Computed values

| crystal | space group | system | theory | remark | result |
|---|---|---|---|---|---|
| tetragonal ordered Mg0.5Zn0.5SiP2 | I-4 | - | GGA-PBEsol | - | calculated direct band gap 1.188 eV |
| hexagonal PtGeSi | P-62m | - | HSE | doubtful: this method may have relaxed the cell to another structure than the given one | ΔE_f -0.14 eV atom⁻¹ |
| orthorhombic ZrPt5 | Cmmm | - | DFT-LDA | - | calculated bandgap 0.00 eV |
| monoclinic K2HgSiS3Se | Cm | - | r2SCAN+D3(BJ)-ATM | - | ΔE_f -0.98 eV atom⁻¹ |
| hexagonal Ta4Cr3 | P6/mmm | +2.4% uniaxial deformation along [0001] | HISS+SOC | - | mean density of states in a window of roughly ±0.2 eV centred on E_F 0.542 states/eV per atom; E_strain 9.028 meV atom⁻¹; axial stress under uniaxial loading (tensile positive) 8.144 GPa |
| tetragonal Cu4Si | I4/m | - | GGA-PBEsol | - | mean density of states in a window of roughly ±0.2 eV centred on E_F 0.258 states/eV per atom; G_Hill 55.45 GPa; E_VRH 149.9 GPa; C11 234.4 GPa; C12 137.7 GPa; C13 140.7 GPa |
| tetragonal LaPdZnGe2 | I-4m2 | biaxially strained by +2% in the (110) plane, cell otherwise fixed | HSE | - | lowest ω_opt(Γ) (< 0 if imaginary) 40.65 1/cm |
| TaNbCo6 | Fm-3m | - | PET-OMat-S (machine-learned potential) | - | atomic volume 12.1 Å^3/atom |
| monoclinic ordered Zr2PSe0.5S1.5 | Pm | - | rVV10 | - | B_0 52 GPa |
| tetragonal tin carbide (SnC) | P42/mnm | - | HSE | - | calculated bandgap 1.85 eV |
| monoclinic ordered Hf0.5Zr0.5SeTe | C2/m | -2.4% biaxial strain parallel to (100) | rVV10 | - | lowest ω_opt(Γ) (< 0 if imaginary) 56.29 1/cm |
| tetragonal PtCu2Al | P4/mmm | at the lattice parameters of NiCu2Al | r²SCAN | - | average nearest-neighbor distance 2.501 Å; mean bond length between the Pt site and its 12 nearest neighbours 2.545 Å |
| orthorhombic Sc2InN3 | Immm | at 10 GPa | AM05 | - | calculated bandgap 1.07 eV |
| monoclinic AuGaSeTe | Cc | - | HSE | doubtful: it relaxed to a cell whose proportions differ from the given one's by over 8% | ΔE_f -0.37 eV atom⁻¹ |
| cubic CdHe2HfF6 | Fm-3m | - | r²SCAN | - | lowest ω_opt(Γ) (< 0 if imaginary) 38.72 1/cm; average ε_∞ 2.047; isotropically averaged refractive index n(λ → ∞) 1.431; n_e − n_o 0.000 |
| tetragonal ordered ZnS0.25Se0.5Te0.25 | I-42m | -3% strain along the [001] axis, no transverse cell relaxation | BEEF-vdW | - | calculated bandgap 1.25 eV |